Simulation summary

Co-Pt-Fe compound CoPt$_4$Fe$_3$ (space group I4/mmm); SOGGA (remark: not the ground state; doubtful: the cells may be in different spin or electronic states, so their differences needn't come from the stated change); DOS within ~0.4 eV of E$_F$ 1.111 states/eV per atom; spin polarization near the Fermi level -12.28 %; largest single-site spin moment (m$_{max}$) 2.952 μ_B